Computed values

When HfSn2Se6 (space group No. 148) (+2% (0001) biaxial strain) is calculated with rev-vdW-DF2, the N(E) within ~0.2 eV of E_F is 0.310 states/eV per atom, the E(ε) − E(0) is 5.703 meV atom⁻¹ and the ⟨σ_∥⟩ (tension positive) is 1.633 GPa.
When Ru2V2CN3 (space group No. 65) is calculated with DFT-LDA, the N(E) within ~0.2 eV of E_F is 0.883 states/eV per atom.
When Sr2RuFeO6 (space group No. 12) is calculated with r²SCAN, the N(E) within ~0.2 eV of E_F is 0.202 states/eV per atom, the spin polarization around the Fermi energy is 21.95 % and the largest local spin magnetic moment μ_spin is 3.811 μB.
We ran r²SCAN on Hf6WSi (space group Pm-3) and found that its N(E) within ~0.2 eV of E_F is 1.541 states/eV per atom.